[r²SCAN+DMFT at 600 K with U = 5.8 eV and J = 0.1 eV, paramagnetic] SrV₂O₅ (space group Pmmn), u: 5.8, j: 0.1, double counting: following, kelvin: 600: largest persistent on-site moment along one axis in the paramagnetic DMFT solution = 0.90 μ_B, highest DMFT-calculated instantaneous local moment along the quantization axis = 1.48 μ_B
[r²SCAN+DMFT at 600 K, paramagnetic] MgV₂O₅ (space group Cmcm), double counting: following, kelvin: 600: largest persistent on-site moment along one axis in the paramagnetic DMFT solution = 1.01 μ_B, highest DMFT-calculated instantaneous local moment along the quantization axis = 1.57 μ_B
[r²SCAN+DMFT at 600 K, paramagnetic] α-CuV₂O₆, double counting: following, kelvin: 600: largest persistent on-site moment along one axis in the paramagnetic DMFT solution = 0.80 μ_B, highest DMFT-calculated instantaneous local moment along the quantization axis = 0.93 μ_B